Calculated properties

According to r2SCAN+rVV10 (on a learned potential's structures, which DFT didn't relax again where its forces were small, with any size correction from that potential's own relaxations), orthorhombic Li2MgCl4 (space group Cmmm) (ion: Mg, by: vacancy, directions: 1) has a Mg vacancy migration barrier along the lowest-energy path of 0.96 eV.